HfSnS4 (P2/m), +3% biaxial strain in the (100) plane by SevenNet-l3i5+D3(BJ) (machine-learned potential) -> energy relative to the unstrained cell 16.39 meV/atom, mean in-plane stress, positive in tension 3.779 GPa
cubic SrSnO3 (Pm-3m), -1% uniaxial strain along [001] by rigid-ion Morse (force field) -> energy relative to the unstrained cell 1.072 meV/atom, uniaxial stress, positive in tension -2.588 GPa
SnGeS2TeSe, ultrathin sheet, +1% in-plane uniaxial strain perpendicular to the shortest lattice vector by PET-OMAD-S (machine-learned potential) -> energy relative to the unstrained cell 0.730 meV/atom, uniaxial stress, positive in tension 0.580 N/m
tetragonal YSc2InN4 (I-4m2), -3% strain along the [001] axis, no transverse cell relaxation by MACE-MPA-0 (machine-learned potential) -> energy relative to the unstrained cell 12.17 meV/atom, uniaxial stress, positive in tension -10.81 GPa
antifluorite Be2Si, +1% biaxial strain parallel to (001), zero out-of-plane strain by SevenNet-l3i5 (machine-learned potential) -> energy relative to the unstrained cell 1.554 meV/atom, mean in-plane stress, positive in tension 1.978 GPa
tetragonal Ni9Sn2Sb (I4/mmm), under uniaxial strain of -1.5% in the [100] direction by SevenNet-l3i5 (machine-learned potential) -> energy relative to the unstrained cell 0.919 meV/atom, uniaxial stress, positive in tension -1.490 GPa
18H-silicon carbide, +2% biaxial strain parallel to (11-20), zero out-of-plane strain by PET-MAD-S 1.6 (machine-learned potential) -> energy relative to the unstrained cell 13.36 meV/atom, mean in-plane stress, positive in tension 9.984 GPa
rhombohedral Cd5SSe2Te2 (R3m), (0001)-plane biaxial strain: -3% by Stillinger-Weber (force field) -> energy relative to the unstrained cell 16.05 meV/atom, mean in-plane stress, positive in tension -3.024 GPa